Calculated properties

Formula	System	Theory	Remark	Final-state energy relative to the isolated neutral dangling bond and gas-phase HF [eV]
a Ge dangling bond (backed by three Si) near the interface of SiO2 on relaxed Si0.75Ge0.25(001)	0.5 Å into the Si0.75Ge0.25 from interface 2, total charge 0, reaction: Ge• + HF → Ge-F + H	LC-ωPBE	one path at one site in one model; the released atom ends up bonded, not free; the products have a lower arrangement; not checked against measurements	-0.09
silicon dangling bond with two Si neighbors and one O neighbor, near the interface between Si(001) and Al$_2$O$_3$	0.6 Å into the Si from interface 2, the lower (001) face of Si against Al2O3, total charge 0, reaction: Si• + HF → Si-F + H	r2SCAN	one path at one site in one model; the released atom ends up bonded, not free; an end point may not be fully relaxed; not checked against measurements	-1.05
SiO$_2$/Si(001) interface (model 2)	Si dangling bond (backed by three Si, a model of the Pb1 centre) near the interface, 1.1 Å into the Si from interface 2, total charge 0, reaction: Si• + HF → Si-F + H	r2SCAN+rVV10	one path at one site in one model; the released atom ends up bonded, not free; an end point may not be fully relaxed; the products have a lower arrangement; not checked against measurements	-0.48